We ran r2SCAN+rVV10 on a cluster of 4 aluminum atoms on an octahedrally coordinated (1T) SnS2 monolayer (unreacted with the surface) (remark: this method missed its lab check; rests on an intact structure that is metastable against reacting with the surface; the flat form isn't level) and found that its energy of the heaped or upright form less the flat-lying form is 0.92 eV.
When a cluster of 2 platinum atoms on an octahedrally coordinated (1T) PtSe2 monolayer (unreacted with the surface) is calculated with PBEsol (remark: the same calculation in r2SCAN+rVV10 missed its lab check; rests on an intact structure that is metastable against reacting with the surface), the energy of the heaped or upright form less the flat-lying form is 1.34 eV.
When a 4-atom Nb cluster on bare θ-TaN(0001), ending in Ta (unreacted with the surface) is calculated with r2SCAN+rVV10 (remark: this method missed its lab check; the slab's magnetism may be an artefact), the energy of the heaped or upright form less the flat-lying form is 1.31 eV.
We ran r2SCAN+rVV10 on a 2-atom Ru cluster on fluorinated α-Al2O3(0001), with 15.3 bridging F per nm² (unreacted with the surface) (remark: this method missed its lab check) and found that its energy of the heaped or upright form less the flat-lying form is -0.07 eV.
When a 2-atom Sb cluster on Ru(0001), with a quarter layer of O in hcp hollows (2×2) (unreacted with the surface) is calculated with r2SCAN+rVV10 (remark: this method missed its lab check; rests on an intact structure that is metastable against reacting with the surface; the slab's magnetism may be an artefact), the energy of the heaped or upright form less the flat-lying form is 3.01 eV.
We ran r2SCAN+rVV10 on Ru_4/SiO2(101) (α-cristobalite, 2.4 OSiMe3 nm⁻², 2.4 OH nm⁻²) (unreacted with the surface) (remark: this method missed its lab check; may include a change of the surface itself; an atom lies within the surface; the flat form isn't level) and found that its energy of the heaped or upright form less the flat-lying form is 0.07 eV.
We ran PBEsol on a 4-atom Mg cluster on bare β-Si3N4(0001) (unreacted with the surface) (remark: the same calculation in r2SCAN+rVV10 missed its lab check; an atom lies within the surface; the surface is metastable, as it has a lower form) and found that its energy of the heaped or upright form less the flat-lying form is 1.65 eV.
When Pd_6 adsorbed on pristine rutile TiO2(110) (unreacted with the surface) is calculated with HSE06+D3(BJ)//r2SCAN+rVV10 (remark: the same calculation in r2SCAN+rVV10 missed its lab check; depends on the slab's thickness), the energy of the heaped or upright form less the flat-lying form is -0.82 eV.
When ZnO(10-10)-supported Fe_5 (clean surface, wurtzite phase) (unreacted with the surface) is calculated with rev-vdW-DF2 (remark: the same calculation in r2SCAN+rVV10 missed its lab check), the energy of the heaped or upright form less the flat-lying form is -0.10 eV.
When Ag(111)-supported Sn6 cluster (unreacted with the surface) is calculated with RPBE (remark: the same calculation in r2SCAN+rVV10 missed its lab check), the energy of the heaped or upright form less the flat-lying form is 0.08 eV.
When Bi6 cluster adsorbed on monolayer MoTe2 (unreacted with the surface) is calculated with rev-vdW-DF2 (remark: the same calculation in r2SCAN+rVV10 missed its lab check; the flat form isn't level), the energy of the heaped or upright form less the flat-lying form is -1.57 eV.
We ran PBEsol on a 4-atom Pd cluster on the bare, p(2×2)-reconstructed Si(100) surface with buckled dimers (unreacted with the surface) (remark: the same calculation in r2SCAN+rVV10 missed its lab check; an atom lies within the surface; rests on an intact structure that is metastable against reacting with the surface; the flat form isn't level) and found that its energy of the heaped or upright form less the flat-lying form is 0.80 eV.
We ran PBEsol on a supported Nb_3 cluster on bare GaAs(110) (unreacted with the surface) (remark: the same calculation in r2SCAN+rVV10 missed its lab check; an atom lies within the surface; the two forms lie at unlike depths, so it's no preference of shape; the heaped form may be barely stable, or a saddle; the flat form isn't level) and found that its energy of the heaped or upright form less the flat-lying form is 2.59 eV.
We ran PBEsol on a 6-atom Rh cluster on bare monoclinic ZrO2(-111) (unreacted with the surface) (remark: the same calculation in r2SCAN+rVV10 missed its lab check; the program warned about an electronic state) and found that its energy of the heaped or upright form less the flat-lying form is -1.51 eV.
When a 4-atom Au cluster on TiN(111) capped by 1 ML F occupying the N sites of the following layer (unreacted with the surface) is calculated with r2SCAN+rVV10 (remark: this method missed its lab check; a larger cell may hold a lower, longer shape; rests on an intact structure that is metastable against reacting with the surface; an idealized termination), the energy of the heaped or upright form less the flat-lying form is -0.04 eV.
When a 4-atom Co cluster on bare CoSi2(111), ending in a Si-Co-Si trilayer (unreacted with the surface) is calculated with r2SCAN+rVV10 (remark: this method missed its lab check; the flat form isn't level), the energy of the heaped or upright form less the flat-lying form is 3.91 eV.